SnRuSbO6 (space group P42nm), at 300 K by r2SCAN meta-GGA -> frequency at 50% cumulative lattice thermal conductivity 91 1/cm, frequency at 90% cumulative lattice thermal conductivity 203 1/cm
BiGaSe3 (space group Ama2) by r2SCAN+rVV10 -> volume 28.9 Å³ per atom
orthorhombic Cs2Li3GaO4 (space group Ibam, No. 72), at T = 300 K by r2SCAN meta-GGA -> ω at 50% κph accumulation (100 nm grains) 77 1/cm, ω at 90% κph accumulation (100 nm grains) 259 1/cm
orthorhombic NaClO4 (space group Cmcm), electrons by r2SCAN+SOC -> thermopower at 600 K for a doping level of 1e+18 cm⁻³ -520 μV/K, thermopower at 600 K for a doping level of 1e+19 cm⁻³ -324 μV/K, thermopower at 600 K for a doping level of 1e+20 cm⁻³ -144 μV/K
monoclinic AlTeS3 (space group P21/c, No. 14), at T = 300 K by r2SCAN+rVV10 -> median vg of heat-carrying phonons along the κ_max direction 1.4 km s⁻¹, median phonon lifetime (heat-carrying modes, κ_max direction) 3.0 ps
monoclinic Ca2ScWO6 (space group P21/c, No. 14) by r2SCAN+U -> average phonon frequency of the Ca atoms 205 1/cm, average phonon frequency of the Sc atoms 295 1/cm, average phonon frequency of the W atoms 187 1/cm, average phonon frequency of the O atoms 412 1/cm
orthorhombic CaPdPt2O6 (space group Cmmm, No. 65) by r2SCAN meta-GGA -> static εr 12.9
tetragonal AcOCl (space group P4/nmm, No. 129), free carriers (electrons) by HSE06+SOC -> thermopower at 300 K for a doping level of 1e+18 cm⁻³ -410 μV/K, thermopower at 300 K for a doping level of 1e+19 cm⁻³ -218 μV/K, thermopower at 300 K for a doping level of 1e+20 cm⁻³ -69 μV/K
tetragonal Ba6Hf5S16 (space group I4/mmm, No. 139) by r2SCAN+SOC (remark: The undoped crystal's own electrons and holes change the coefficient by 10 μV/K or more up to 10¹⁹ per cm³ at 900 K, and the second set's often at heavier doping and lower temperature too. Those values, of which some even have their sign reversed, hang on the gap, and on giving electrons and holes the same relaxation time. r2SCAN usually makes a gap too narrow. HSE06 gives these bands a gap of 1.32 eV) -> intrinsic electrical conductivity in the a direction divided by the relaxation time at 600 K 0.0037 ×10¹⁸ per Ω m s, intrinsic electrical conductivity in the a direction divided by the relaxation time at 900 K 0.097 ×10¹⁸ per Ω m s
orthorhombic Ba2FeSbS5 (space group Pnma, No. 62) by r2SCAN+rVV10 -> average phonon frequency of the Ba atoms 83 1/cm, average phonon frequency of the Fe atoms 218 1/cm, average phonon frequency of the Sb atoms 112 1/cm, average phonon frequency of the S atoms 212 1/cm
rhombohedral CdGaAsS (space group R3m, No. 160), at T = 300 K by r2SCAN meta-GGA -> lattice component of thermal conductivity (κl) 14 W/(m·K), isotopically pure lattice thermal conductivity 14 W/(m·K), lattice thermal conductivity at a grain size of 100 nm 6.5 W/(m·K), lattice thermal diffusivity αL 8.6 mm²/s, CV/V 1.61 MJ/(m³ K), heat-capacity-weighted anharmonic linewidth (% of frequency) 0.93
monoclinic BaSrCa2Se4 (space group P2/m, No. 10), at T = 600 K by r2SCAN+rVV10 -> cubic force at classical thermal amplitudes (% of harmonic) 25, 4ph percentage of the scattering rate of heat-carrying modes 15, coherence contribution to lattice thermal conductivity in percent 8